Fe3Ir [Pmmn]
functional: PBEsol+DMFT
largest persistent d-electron local moment in the paramagnet: 0.529 μ_B
largest equal-time local magnetic moment of any d shell: 1.927 μ_B
mass enhancement m*/m: 1.602

Cu2ZnSnS4 [I-42m, No. 121], chromium-on-zinc substitution (Cr_Zn), 1 in 5
functional: PBEsol+DMFT
largest persistent d-electron local moment in the paramagnet: 4.442 μ_B
largest equal-time local magnetic moment of any d shell: 4.511 μ_B